Computed values

According to r²SCAN, CaLa3Cu2 in Pmc2_1, No. 26 has an unscreened Drude plasma energy of 2.49 eV, a lowest principal unscreened plasma frequency of 2.06 eV, a lowest plasmon excitation energy of 10.80 eV, a plasmonic quality factor −ε_1/ε_2 at 633 nm of 0.49, an opaque-surface solar absorptance α_sol of 39 % and a visible light transmission (VLT) through a 10 nm film of 29 %. According to r²SCAN, Nb4NiB in P4/mcc, No. 124 has an unscreened Drude plasma energy of 2.75 eV, a lowest principal unscreened plasma frequency of 2.39 eV, a lowest plasmon excitation energy of 20.20 eV, a plasmonic quality factor −ε_1/ε_2 at 633 nm of 0.09, an opaque-surface solar absorptance α_sol of 36 % and a visible light transmission (VLT) through a 10 nm film of 18 %.